Td-tungsten ditelluride by RPBE (remark: it relaxed far from the starting structure) => W spin moment 0.00 μ_B
W18O49 in P2/m by HSE06 hybrid DFT => W spin moment 0.07 μ_B
monoclinic tungsten dioxide by BEEF-vdW => W spin moment 0.00 μ_B
W10O29 in P2/m by PBE0 => W spin moment 0.00 μ_B